1. AgCu8 intermetallic (space group R-3): EAM (force field) lowest optical phonon at the zone centre (negative if imaginary) 57.82 cm⁻¹
2. Sc2MnAuC (scandium manganese gold carbide) (space group P4/mmm): DFT-LDA (remark: not the ground state) density of states within about 0.2 eV of the Fermi level 0.700 states/eV per atom, spin polarisation near the Fermi level -12.27 %
3. Bi4La2O8BrCl (space group I4/mmm): MACE-MPA-0 (machine-learned potential) elastic constant C11 169.3 GPa, elastic constant C12 52.54 GPa, elastic constant C13 28.25 GPa, elastic constant C33 55.90 GPa, elastic constant C44 -6.49 GPa
4. CoPt6Sn (space group P4/mmm), +2% biaxial strain in the (001) plane: DFT (PBEsol) density of states within about 0.2 eV of the Fermi level 1.158 states/eV per atom, spin polarisation near the Fermi level -38.46 %, largest spin moment on one atom 2.175 μB, orbital moment of the most magnetic element 0.054 μB, energy relative to the unstrained cell 8.637 meV/atom, mean in-plane stress, positive in tension 4.393 GPa
5. MnPd4Pt (space group C2/m), +3% biaxial strain in the (001) plane, other dimensions held: PBEsol+DMFT largest lasting moment of a d shell in the paramagnet 4.156 μB, largest instantaneous moment of a d shell 4.227 μB
6. AgCuIn2S4 (silver copper indium sulfide) (space group I-42m), strained +2.25% in shear between [001] and [110]: hybrid DFT (HSE06) calculated band gap 1.21 eV
7. Zn2Mg2SeTe3 (space group P-4m2): DFT (PBEsol) mean electron effective mass 0.14 electron masses
8. Al4InSb4As (space group I-4): DFT (PBEsol) (remark: doubtful) static dielectric constant 14.3
9. HfTaTeSSe2 (space group Pm): vdW-DF-cx density of states within about 0.4 eV of the Fermi level 0.453 states/eV per atom
10. Al2Te5 (aluminum telluride) (space group C2/c), at the lattice parameters of In2Te5: rVV10 calculated smallest direct gap 0.808 eV
11. AlGa2N3 (aluminum gallium nitride) (space group Cmc21), uniaxially strained by -1.5% along [001]: GLLB-SC mean electron effective mass 0.25 electron masses
12. Cu3TeS3F (space group R3m): DFT (r2SCAN) hole mass (harmonic mean over directions) 0.707 m_e, shear modulus (Hill average) 20.19 GPa, Young's modulus (Hill average) 55.10 GPa, elastic constant C11 109.5 GPa, elastic constant C12 49.54 GPa
13. Ca8Co intermetallic (space group Fm-3m), uniaxially strained by +1.5% along [110]: HSE12s (remark: doubtful) density of states within about 0.2 eV of the Fermi level 0.619 states/eV per atom
14. L12 PtNi3 (space group Pm-3m): PBEsol+SOC density of states within about 0.2 eV of the Fermi level 1.672 states/eV per atom, largest spin moment on one atom 0.634 μB, largest orbital moment on one atom, in size 0.095 μB
15. C18H12Br4 (space group P-1), -1.2% equibiaxial strain in (001): PET-OMAD-S+D3(BJ) (machine-learned potential) volume 11.6 Å³ per atom
16. Fe3Co4Ni5 intermetallic (space group Pmm2): DFT (PBEsol) volume 10.6 Å³ per atom